| Crystal | Method | Remark | Barrier to pass through the sheet from its deepest site [eV] |
|---|---|---|---|
| single Ag atom on free-standing monolayer 1H-TaS2 with a single Ta vacancy | r2SCAN+rVV10 on rev-vdW-DF2 geometries | not checked against measurements; leaving the opening costs more; noisy, as this method makes the sheet falsely magnetic | 0.99 |